- Cu₂O(100) with 5.6×10¹⁴ cm⁻² bridging OH (copper native oxide model), tetrakis(tert-butoxo)hafnium adsorbed, A = 1.43 nm², P = 10 Pa: transition-state theory on optB88-vdW//r²SCAN+rVV10 (remark: not checked against measurements; crowded by its periodic images; includes a rearrangement of the surface) log10 of the equilibrium fractional coverage by the intact molecule, ignoring reactions (250 °C) -5.7
- amorphous HfO₂ surface with an OH density of 6.7 nm⁻², HfCl4 adsorbed on a full inhibitor layer of 3-hexyne (bound by hexyne + H* → C6H11*; 2.5 per nm²), less one molecule per cell,, A = 1.19 nm², P = 10 Pa: transition-state theory on r²SCAN+rVV10 (remark: not checked against measurements; one patch of a glass that a learned potential made; with estimated vibrations) log10 of the equilibrium fractional coverage by the intact molecule, ignoring reactions (250 °C) 0.0
- amorphous SiO₂ surface with an OH density of 4.1 nm⁻², MoF6 adsorbed on a full inhibitor layer of bis(dimethylamino)dimethylsilane (bound by SiMe2(NMe2)2 + H* → SiC4H12N* + C2H7N; 2.1 per nm²), A = 1.45 nm², P = 10 Pa: transition-state theory on r²SCAN+rVV10 (remark: not checked against measurements; one patch of a glass that a learned potential made; the slab has a lower form; with estimated vibrations) log10 of the equilibrium fractional coverage by the intact molecule, ignoring reactions (400 °C) -7.5
- pristine W(110), tetrakis(dimethylamido)hafnium adsorbed on a full inhibitor layer of ethanethiol (bound by EtSH → C2H5S* + ½ H2; 6.1 per nm²), A = 1.48 nm², P = 10 Pa: transition-state theory on optB88-vdW//r²SCAN+rVV10 (remark: not checked against measurements; with estimated vibrations) log10 of the equilibrium fractional coverage by the intact molecule, ignoring reactions (250 °C) -9.3
- bare Cu(111), H2 adsorbed, 0.88 nm² cell, gas at 10 Pa: transition-state theory on optB88-vdW//r²SCAN+rVV10 (remark: not checked against measurements) log10 of the equilibrium fractional coverage by the intact molecule, ignoring reactions (250 °C) -6.5
- pristine Ru(0001), (1-ethyl-1,4-cyclohexadiene)(ethylbenzene)ruthenium adsorbed on a full inhibitor layer of trimethoxy(propyl)silane (bound by Si(nPr)(OMe)3 → SiC6H15O3* + ½ H2; 1.9 per nm²), less one molecule per cell,, A = 1.57 nm², P = 10 Pa: transition-state theory on optB88-vdW//r²SCAN+rVV10 (remark: not checked against measurements; with estimated vibrations) log10 of the equilibrium fractional coverage by the intact molecule, ignoring reactions (250 °C) -0.2
- NH₂/NH-terminated amorphous Si₃N₄ (4.3 NH₂/nm², 4.3 NH/nm²), tetraisopropoxohafnium adsorbed on a full inhibitor layer of acetic acid (bound by AcOH + NH2* → C2H3O2* + NH3; 4.3 per nm²), less one molecule per cell,, A = 1.16 nm², P = 10 Pa: transition-state theory on HSE06-D3(BJ)//r²SCAN+rVV10 (remark: not checked against measurements; crowded by its periodic images; one patch of a glass that a learned potential made; the slab has a lower form; with estimated vibrations) log10 of the equilibrium fractional coverage by the intact molecule, ignoring reactions (250 °C) -7.1
- pristine (100) surface of TiN, tetrakis(dimethylamido)hafnium adsorbed on a full inhibitor layer of 3-hexyne (bound by hexyne → C6H9* + ½ H2; 2.8 per nm²), less one molecule per cell,, A = 1.78 nm², P = 10 Pa: transition-state theory on rev-vdW-DF2//r²SCAN+rVV10 (remark: not checked against measurements; its electronic state is in doubt; with estimated vibrations) log10 of the equilibrium fractional coverage by the intact molecule, ignoring reactions (250 °C) -7.7
- dimerized Si(100)-(2×1) surface saturated with one H atom per dimer atom, HfCl4 adsorbed on a full inhibitor layer of butylphosphonic acid (bound by BuPO3H2 + H* → PC4H10O3* + H2; 5.1 per nm²), less one molecule per cell,, A = 1.18 nm², P = 10 Pa: transition-state theory on rev-vdW-DF2//r²SCAN+rVV10 (remark: not checked against measurements; with estimated vibrations) log10 of the equilibrium fractional coverage by the intact molecule, ignoring reactions (250 °C) -6.4
- amorphous Al₂O₃ surface with an OH density of 7.2 nm⁻², tetrakis(dimethylamido)hafnium adsorbed on a full inhibitor layer of (dimethylamino)trimethylsilane (bound by SiMe3(NMe2) + H* → SiC3H9* + C2H7N; 2.7 per nm²), A = 1.11 nm², P = 10 Pa: transition-state theory on rev-vdW-DF2//r²SCAN+rVV10 (remark: not checked against measurements; one patch of a glass that a learned potential made; the slab has a lower form; with estimated vibrations) log10 of the equilibrium fractional coverage by the intact molecule, ignoring reactions (250 °C) -9.5
- bare Mo(110), bis(ethylcyclopentadienyl)ruthenium adsorbed on a full inhibitor layer of ethanol (bound by EtOH → C2H5O* + ½ H2; 5.9 per nm²), less one molecule per cell,, 1.54 nm² cell, gas at 10 Pa: transition-state theory on optB88-vdW//r²SCAN+rVV10 (remark: not checked against measurements; the reference layer relaxed to a lower form; with estimated vibrations) log10 of the equilibrium fractional coverage by the intact molecule, ignoring reactions (250 °C) -7.4
- amorphous Ta₂O₅ surface with an OH density of 4.7 nm⁻², dichlorobis(cyclopentadienyl)hafnium adsorbed, A = 1.27 nm², P = 10 Pa: transition-state theory on r²SCAN+rVV10 (remark: not checked against measurements; one patch of a glass that a learned potential made; the slab has a lower form) log10 of the equilibrium fractional coverage by the intact molecule, ignoring reactions (250 °C) -1.1